## R-stacked bilayer MoS$_2$ halfway between the AbA BcB and AbA CaC stackings, in-plane lattice strained +1% along both axes, site letters run upward, cations lowercase and anions uppercase
optB86b-vdW results
remark: not checked against measurements; sensitive to the choice of valence shells
relative stacking energy (AbA BcB set to zero): 16.07 meV per unit cell
van der Waals gap (distance between facing atomic planes): 3.140 Å

## bilayer of WSSe (Se-W-S from the bottom) on MoSSe (Se-Mo-S from the bottom) with its upper layer shifted 1/6 of the cell's long diagonal from AbA AbA stacking, sites lettered from the bottom, anions in capitals, strained to a common lattice, AbA BcB is at 1/3
r²SCAN+rVV10 results
remark: not checked against measurements
relative stacking energy (AbA BcB set to zero): 40.47 meV per unit cell
van der Waals gap (distance between facing atomic planes): 3.536 Å
out-of-plane potential difference (top minus bottom, in vacuum): -1378.9 mV

## AbA-CaC-stacked bilayer of Janus H-WSTe (S-W-Te, bottom to top) on MoSe$_2$, stacking sequence read from the bottom up, capital letters denote anions, lattice-matched by strain
DFT-LDA results
remark: not checked against measurements
relative stacking energy (AbA BcB set to zero): 9.34 meV per unit cell
van der Waals gap (distance between facing atomic planes): 2.958 Å
out-of-plane potential difference (top minus bottom, in vacuum): 1434.6 mV
interlayer C-mode frequency (rigid-layer approximation): 17.4 1/cm
interlayer breathing frequency ω$_{LB}$ in the rigid-layer model: 29.1 1/cm

## a parallel bilayer of H-MoTe2 in AbA AbA stacking, at +1% biaxial strain, sites lettered from the bottom, anions in capitals
DFT-LDA results
remark: not checked against measurements
relative stacking energy (AbA BcB set to zero): 94.81 meV per unit cell
van der Waals gap (distance between facing atomic planes): 4.192 Å

## monolayer MoSe$_2$ capped with one WSSe layer (Se-W-S, S facing up) in AbA CaC stacking order, stacking sequence read from the bottom up, capital letters denote anions, lattice-matched by strain
rev-vdW-DF2 results
remark: not checked against measurements; sensitive to the choice of valence shells
relative stacking energy (AbA BcB set to zero): -1.61 meV per unit cell
van der Waals gap (distance between facing atomic planes): 3.194 Å